DFT results

compound, theory, first product's Hirshfeld charge on aluminum [e], length of the newly formed Ge–Cl bond in the second product [Å], Mayer bond order of the new Ge-Cl bond in the second product, Hirshfeld partial charge q(Ge) in the second product [e]
the gas-phase abstraction AlCl3 + GeH3 → AlCl2 + GeH3Cl, ωB97X-D3(BJ), 0.41, 2.15, 1.01, 0.33